Simulation summary

| Compound | Symmetry | System | expt. | Functional | Remark | Result |
|---|---|---|---|---|---|---|
| ordered Hf1.5Zr1.5N | R32 | at p = 6 GPa | - | N12 | - | near-Fermi-level density of states (DOS, window half-width ≈ 0.2 eV) 0.748 states/eV per atom |
| Sc4Pd3In | R-3m | - | - | OFR2 | - | near-Fermi-level density of states (DOS, window half-width ≈ 0.2 eV) 0.582 states/eV per atom |
| Au7Cu | I4/mmm | - | - | optB88-vdW | doubtful | near-Fermi-level density of states (DOS, window half-width ≈ 0.2 eV) 0.242 states/eV per atom |
| UAs (uranium arsenide) | P6_3/mmc | - | UAs (Fm-3m): ordered moment = 1.89 μB (for U) | r²SCAN | - | near-Fermi-level density of states (DOS, window half-width ≈ 0.2 eV) 0.349 states/eV per atom; average Fermi velocity 2.193 10⁵ m/s; spin polarisation near the Fermi level 72.90 %; largest local spin magnetic moment μ_spin 2.724 μB; relative energy E_rel (reference: Pm-3m structure) 100.7 meV atom⁻¹ |
| ordered WSe0.5Te1.5 | Pm | biaxially strained by +1.5% in the (001) plane | - | revTPSS | - | near-Fermi-level density of states (DOS, window half-width ≈ 0.2 eV) 0.223 states/eV per atom |
| PdCu2Al3 | P4/mmm | - | - | HSE12 | - | near-Fermi-level density of states (DOS, window half-width ≈ 0.2 eV) 0.155 states/eV per atom |
| Zr3IrCoNiAl3 | P-6 | biaxially strained by +1.2% in the (0001) plane | - | MS0 | - | near-Fermi-level density of states (DOS, window half-width ≈ 0.2 eV) 0.498 states/eV per atom |
| YV2Al4 | I4/mmm | on the lattice of YTi2Al4 | - | r²SCAN | - | near-Fermi-level density of states (DOS, window half-width ≈ 0.2 eV) 0.583 states/eV per atom |
| Co2Ni3Pd3 | P2/m | - | - | r²SCAN | - | near-Fermi-level density of states (DOS, window half-width ≈ 0.2 eV) 0.968 states/eV per atom; spin polarisation near the Fermi level -73.23 %; largest local spin magnetic moment μ_spin 2.039 μB |
| WNiRu | Cmmm | - | - | SG4 | - | near-Fermi-level density of states (DOS, window half-width ≈ 0.2 eV) 1.060 states/eV per atom |
| V3Re4Si | Pmmm | - | - | MVS | - | near-Fermi-level density of states (DOS, window half-width ≈ 0.2 eV) 0.490 states/eV per atom |
| ScPdNiGa | F-43m | - | - | WC | - | near-Fermi-level density of states (DOS, window half-width ≈ 0.2 eV) 0.549 states/eV per atom; average Fermi velocity 5.441 10⁵ m/s |
| PuIr2Si2 | P4/nmm | +2.25% uniaxial strain parallel to [110] | - | MS-PBEl | not the ground state | near-Fermi-level density of states (DOS, window half-width ≈ 0.2 eV) 1.684 states/eV per atom; spin polarisation near the Fermi level 72.97 %; largest local spin magnetic moment μ_spin 4.904 μB |
| HgSiSe | P3m1 | at p = 1 GPa | - | MS-PBEl | - | near-Fermi-level density of states (DOS, window half-width ≈ 0.2 eV) 0.288 states/eV per atom; average Fermi velocity 7.679 10⁵ m/s |
| ZrTe | P-6m2 | +2.4% uniaxial strain along [11-20] | - | HSE | - | near-Fermi-level density of states (DOS, window half-width ≈ 0.2 eV) 0.094 states/eV per atom |
| GeBi2Se2Te2 | R-3m | at p = 6 GPa | - | HSE12s | doubtful | near-Fermi-level density of states (DOS, window half-width ≈ 0.2 eV) 0.387 states/eV per atom |
| SnTe3 | P4/nmm | started as P4/nmm | - | LDA (VWN) | - | near-Fermi-level density of states (DOS, window half-width ≈ 0.2 eV) 0.457 states/eV per atom |
| TaSi3C4 | Amm2 | - | - | GFN1-xTB (tight binding) | - | near-Fermi-level density of states (DOS, window half-width ≈ 0.2 eV) 0.505 states/eV per atom; shear modulus (VRH average) 85.13 GPa; isotropic Young's modulus in the Voigt–Reuss–Hill (VRH) scheme 220.6 GPa; Poisson's ratio (Voigt–Reuss–Hill average) 0.295; speed of sound (longitudinal, polycrystalline) 7.332 km/s; transverse acoustic velocity v_T in polycrystalline form 3.951 km/s |
| AlB2-type tantalum diboride | P6/mmm | biaxially strained by -1.5% in the (10-10) plane | - | PBEsol+SOC | - | near-Fermi-level density of states (DOS, window half-width ≈ 0.2 eV) 0.320 states/eV per atom; average Fermi velocity 8.715 10⁵ m/s |
| Cu2NiAl3 | P4/mmm | - | - | WC | - | near-Fermi-level density of states (DOS, window half-width ≈ 0.2 eV) 0.212 states/eV per atom |
| VIr | P4/mmm | on the lattice of VCu | - | r²SCAN | - | near-Fermi-level density of states (DOS, window half-width ≈ 0.2 eV) 1.039 states/eV per atom; average Fermi velocity 5.334 10⁵ m/s; shear modulus (VRH average) 145.4 GPa; isotropic Young's modulus in the Voigt–Reuss–Hill (VRH) scheme 394.8 GPa; stiffness matrix element C11 1004 GPa; stiffness matrix element C12 211.5 GPa |
| GdRhP | I4_1md | - | - | r²SCAN | - | near-Fermi-level density of states (DOS, window half-width ≈ 0.2 eV) 0.473 states/eV per atom; spin polarisation near the Fermi level 9.98 %; largest local spin magnetic moment μ_spin 6.806 μB |
| PbNiBiF | P4/nmm | +1.5% uniaxial strain parallel to [001] | - | GGA-PBEsol | doubtful: the k-mesh, or the interpolation on it, may be too coarse | near-Fermi-level density of states (DOS, window half-width ≈ 0.2 eV) 0.610 states/eV per atom |
| TiTeSe2 | Pm | +2.4% uniaxial strain parallel to [100] | - | rev-vdW-DF2 | doubtful: the average over energy may be far from the value at the Fermi level itself, and can even change the other way | near-Fermi-level density of states (DOS, window half-width ≈ 0.2 eV) 0.226 states/eV per atom |